Calculated properties

r2SCAN meta-GGA gives a complex of Sr incorporated on the Hf sublattice and C incorporated on the O sublattice (Sr_Hf–C_O) in o-HfO2 (Pca21) (in its lowest form at each charge) (remark: the supercell may bias an open shell's anisotropy; not checked against measurements) a strain derivative of the defect formation energy, dE_f/dε, for biaxial tension in the (001) plane, q = -1, EF at the VBM of -245 meV/% and a linear coefficient of E_f(ε) for uniaxial stress in the [100] direction, ε > 0 in tension, charge state -1, εF at the VBM of -80 meV/%.

DD-r2SCAN gives a complex of Y incorporated on the Zr sublattice and Mg incorporated on the Zr sublattice (Y_Zr–Mg_Zr) in monoclinic ZrO2 (P21/c) (in its lowest form at each charge) (remark: the supercell may bias an open shell's anisotropy; not checked against measurements) a rate of change of formation energy with (001) in-plane biaxial tensile strain at charge 0 of -70 meV/% and a strain coefficient of the formation energy for uniaxial stress along [100], tension positive, charge state q = 0 of -83 meV/%.